Formula; Space group; Case; Functional; Remark; Result
ordered Sn0.2Ge0.8Te0.8Se0.2; R3m; mobile holes (h⁺); HSE06+SOC; -; "peak relaxation-time-normalized power factor at 300 K 16 ×10¹⁰ W/(m K² s); peak relaxation-time-normalized power factor at 600 K 47 ×10¹⁰ W/(m K² s); peak relaxation-time-normalized power factor at 900 K 82 ×10¹⁰ W/(m K² s)"
LiP (lithium monophosphide); P2_1/c; negative charge carriers (e⁻); HSE06+SOC; -; (S²σ/τ)_max at T = 600 K subject to abs(S) ≥ 100 μV/K 23 ×10¹⁰ W/(m K² s)
BaZnTiSe4; P4/nbm; mobile holes (h⁺); r2SCAN+SOC; -; peak relaxation-time-normalized power factor at 900 K 25 ×10¹⁰ W/(m K² s)
YBiSe3; P2_1/m; mobile holes (h⁺); r2SCAN+SOC; The undoped crystal's own electrons and holes change the coefficient by 10 μV/K or more up to 10¹⁸ per cm³ at 900 K, and the second set's often at heavier doping and lower temperature too. Those values hang on the gap, and on giving electrons and holes the same relaxation time. r2SCAN usually makes a gap too narrow. HSE06 gives these bands a gap of 1.04 eV; (S²σ/τ)_max at T = 600 K subject to abs(S) ≥ 100 μV/K 11 ×10¹⁰ W/(m K² s)
Ge3As2Te6; R3m; mobile holes (h⁺); HSE06+SOC; -; "peak relaxation-time-normalized power factor at 300 K 5.6 ×10¹⁰ W/(m K² s); peak relaxation-time-normalized power factor at 600 K 7.4 ×10¹⁰ W/(m K² s); peak relaxation-time-normalized power factor at 900 K 9.8 ×10¹⁰ W/(m K² s)"
K2TiHF7; P2_1/m; negative charge carriers (e⁻); r2SCAN+SOC; The electrons are so heavy that they may hop rather than move in bands, which the calculation assumes; peak relaxation-time-normalized power factor at 300 K 1.6 ×10¹⁰ W/(m K² s)
Sr4BiAsO; I4mm; negative charge carriers (e⁻); HSE06+SOC; -; "(S²σ/τ)_max at T = 300 K subject to abs(S) ≥ 100 μV/K 2.6 ×10¹⁰ W/(m K² s); (S²σ/τ)_max at T = 600 K subject to abs(S) ≥ 100 μV/K 9.1 ×10¹⁰ W/(m K² s); (S²σ/τ)_max at T = 900 K subject to abs(S) ≥ 100 μV/K 24 ×10¹⁰ W/(m K² s)"
lautite (CuAsS); -; mobile holes (h⁺); r2SCAN+SOC; The undoped crystal's own electrons and holes change the coefficient by 10 μV/K or more up to 10¹⁹ per cm³ at 300 K, up to 10²⁰ at 600 K and up to 10²⁰ at 900 K, and the second set's often at heavier doping and lower temperature too. Those values, of which some even have their sign reversed, hang on the overlap, and on giving electrons and holes the same relaxation time. r2SCAN can close a real gap. HSE06 gives these bands a gap of 0.57 eV; peak relaxation-time-normalized power factor at 300 K 6.5 ×10¹⁰ W/(m K² s)
tuite (TCP); -; negative charge carriers (e⁻); HSE06+SOC; -; (S²σ/τ)_max at T = 300 K subject to abs(S) ≥ 100 μV/K 9.9 ×10¹⁰ W/(m K² s)
KHCO3 (potassium hydrogen carbonate); P2_1/c; mobile holes (h⁺); HSE06+SOC; The holes are so heavy that they may hop rather than move in bands, which the calculation assumes; peak relaxation-time-normalized power factor at 300 K 9.1 ×10¹⁰ W/(m K² s)
Sc4Zr3O12 (scandium zirconate); P1; negative charge carriers (e⁻); HSE06+SOC; -; "peak relaxation-time-normalized power factor at 600 K 6.8 ×10¹⁰ W/(m K² s); peak relaxation-time-normalized power factor at 900 K 8.5 ×10¹⁰ W/(m K² s)"
CdGa4As4Se; R3m; mobile holes (h⁺); r2SCAN+SOC; The undoped crystal's own electrons and holes change the coefficient by 10 μV/K or more up to 10¹⁸ per cm³ at 900 K, and the second set's often at heavier doping and lower temperature too. Those values hang on the gap, and on giving electrons and holes the same relaxation time. r2SCAN usually makes a gap too narrow. HSE06 gives these bands a gap of 1.04 eV; (S²σ/τ)_max at T = 600 K subject to abs(S) ≥ 100 μV/K 16 ×10¹⁰ W/(m K² s)
K5AuP2; P6_3/mmc; mobile holes (h⁺); r2SCAN+SOC; The undoped crystal's own electrons and holes change the coefficient by 10 μV/K or more up to 10¹⁸ per cm³ at 600 K and up to 10¹⁹ at 900 K, and the second set's often at heavier doping and lower temperature too. Those values, of which some even have their sign reversed, hang on the gap, and on giving electrons and holes the same relaxation time. r2SCAN usually makes a gap too narrow. HSE06 gives these bands a gap of 1.23 eV; "peak relaxation-time-normalized power factor at 300 K 17 ×10¹⁰ W/(m K² s); peak relaxation-time-normalized power factor at 600 K 16 ×10¹⁰ W/(m K² s); peak relaxation-time-normalized power factor at 900 K 16 ×10¹⁰ W/(m K² s)"
8H-carborundum; -; negative charge carriers (e⁻); r2SCAN+SOC; -; "peak relaxation-time-normalized power factor at 300 K 9.2 ×10¹⁰ W/(m K² s); peak relaxation-time-normalized power factor at 600 K 29 ×10¹⁰ W/(m K² s); peak relaxation-time-normalized power factor at 900 K 48 ×10¹⁰ W/(m K² s)"
MgAl2Si6O16; P1; mobile holes (h⁺); r2SCAN+SOC; The holes are so heavy that they may hop rather than move in bands, which the calculation assumes; "peak relaxation-time-normalized power factor at 300 K 2.9 ×10¹⁰ W/(m K² s); peak relaxation-time-normalized power factor at 600 K 2.9 ×10¹⁰ W/(m K² s)"
WMo2Te2Se4; P3m1; negative charge carriers (e⁻); HSE06+SOC; -; "peak relaxation-time-normalized power factor at 300 K 8.7 ×10¹⁰ W/(m K² s); peak relaxation-time-normalized power factor at 600 K 19 ×10¹⁰ W/(m K² s); peak relaxation-time-normalized power factor at 900 K 29 ×10¹⁰ W/(m K² s)"
Bi4SnTe7; P-3m1; negative charge carriers (e⁻); HSE06+SOC; -; "(S²σ/τ)_max at T = 300 K subject to abs(S) ≥ 100 μV/K 2.7 ×10¹⁰ W/(m K² s); (S²σ/τ)_max at T = 600 K subject to abs(S) ≥ 100 μV/K 5.7 ×10¹⁰ W/(m K² s)"
C4H14CdCl4N2; P2_1/c; mobile holes (h⁺); r2SCAN+SOC; -; peak relaxation-time-normalized power factor at 900 K 14 ×10¹⁰ W/(m K² s)
Ca4LuO(BO3)3 (LuCOB); Cm; mobile holes (h⁺); HSE06+SOC; -; "peak relaxation-time-normalized power factor at 300 K 9.6 ×10¹⁰ W/(m K² s); peak relaxation-time-normalized power factor at 600 K 9.8 ×10¹⁰ W/(m K² s); peak relaxation-time-normalized power factor at 900 K 9.3 ×10¹⁰ W/(m K² s)"
C14 HfAl2; P63/mmc; holes; r2SCAN+SOC; The undoped crystal's own electrons and holes change the coefficient by 10 μV/K or more up to 10²¹ per cm³ at 300 K, up to 10²¹ at 600 K and up to 10²¹ at 900 K, and the second set's often at heavier doping and lower temperature too. Those values, of which some even have their sign reversed, hang on the overlap, and on giving electrons and holes the same relaxation time. HSE06 gives these bands no gap; peak relaxation-time-normalized power factor at 900 K 4.0 ×10¹⁰ W/(m K² s)
GeO2 (germanium oxide); Ama2; mobile holes (h⁺); HSE06+SOC; The holes are so heavy that they may hop rather than move in bands, which the calculation assumes; "peak relaxation-time-normalized power factor at 300 K 9.4 ×10¹⁰ W/(m K² s); peak relaxation-time-normalized power factor at 600 K 11 ×10¹⁰ W/(m K² s); peak relaxation-time-normalized power factor at 900 K 10 ×10¹⁰ W/(m K² s)"
Rb2PbO3; Cmc21; holes; HSE06+SOC; -; "peak relaxation-time-normalized power factor at 300 K 20 ×10¹⁰ W/(m K² s); peak relaxation-time-normalized power factor at 600 K 21 ×10¹⁰ W/(m K² s); peak relaxation-time-normalized power factor at 900 K 21 ×10¹⁰ W/(m K² s)"
SrHI; P4/nmm; electrons; HSE06+SOC; -; (S²σ/τ)_max at T = 600 K subject to abs(S) ≥ 100 μV/K 24 ×10¹⁰ W/(m K² s)
Ge4As2Te7; R-3m; mobile holes (h⁺); r2SCAN+SOC; The undoped crystal's own electrons and holes change the coefficient by 10 μV/K or more up to 10¹⁸ per cm³ at 300 K, up to 10¹⁹ at 600 K and up to 10²⁰ at 900 K, and the second set's often at heavier doping and lower temperature too. Those values hang on the gap, and on giving electrons and holes the same relaxation time. r2SCAN can close a real gap; (S²σ/τ)_max at T = 300 K subject to abs(S) ≥ 100 μV/K 22 ×10¹⁰ W/(m K² s)